Compound, Symmetry, Functional, Result
VNi5Zn2, I4/mmm, r²SCAN, states at the Fermi level per eV per atom of its element (V 3d) 0.85; states at the Fermi level per eV per atom of its element (Ni 3d) 0.44; states at the Fermi level per eV per atom of its element (Zn 3d) 0.010
monoclinic Mg₄Se₆Sn, "Cc, No. 9", r2SCAN+rVV10, mean Bader charge (Mg) 1.66 e; mean Bader charge (Sn) 1.24 e; mean Bader charge (Se) -1.31 e
hexagonal LuO₃Sc, "P6₃cm, No. 185", r²SCAN, electron density of states mass 4.1 m_e; effective density of conduction states at 300 K 2.1e+20 per cm³; distance to the next conduction band 0.00 eV; hole mass 3.9 m_e; hole density of states mass 4.2 m_e; effective density of valence states at 300 K 2.2e+20 per cm³
monoclinic As₂BaInO₈, "C2/m, No. 12", r²SCAN, mean field temperature 274 K; Curie Weiss temperature 274 K; magnon bandwidth 560 meV
monoclinic CaCrLaO₆Ta, "Pc, No. 7", r2SCAN+U, electron density of states mass 3.4 m_e; effective density of conduction states at 300 K 1.6e+20 per cm³; distance to the next conduction band of its spin 0.00 eV; hole mass 15 m_e; hole density of states mass 15 m_e; effective density of valence states at 300 K 1.4e+21 per cm³
cubic GaMo₄S₄Te₄, "F-43m, No. 216", r²SCAN, mean Bader charge (Ga) 0.64 e; mean Bader charge (Mo) 1.07 e; mean Bader charge (Te) -0.49 e; mean Bader charge (S) -0.74 e
tetragonal FeNiP₂Sc, "I-4m2, No. 119", r²SCAN, absorption of a small sphere in water (400 to 700 nm) 15 μm²/μm³; absorption of a small sphere in water (700 to 1350 nm) 5.8 μm²/μm³
tetragonal CoK₂O₇V₂, "P-42₁m, No. 113", HSE, theoretical band gap 3.6 eV